Compound, Symmetry, Case, Method, Result
Mg3MnO4, Cmmm, on the lattice of Mg3CuO4, DFT-r2SCAN, net magnetic moment μ 0.62 Bohr magnetons per atom
W₃TiHf₂C₂, P3m1, +2.25% equibiaxial strain in (0001), BLYP, calculated band gap 0.00 eV
GeCl3, R-3, at 2 GPa, LDA (VWN), calculated band gap 3.37 eV
Ga3Al2P4Sb, R3m, "-2.25% biaxial strain in the (11-20) plane, other dimensions held", DFT-PBEsol, reflectivity at 589 nm 35.67 %; refractive index at 589 nm 3.954; extinction coefficient k at 589 nm 0.215; refractive index at 193 nm 1.212; extinction coefficient k at 193 nm 2.766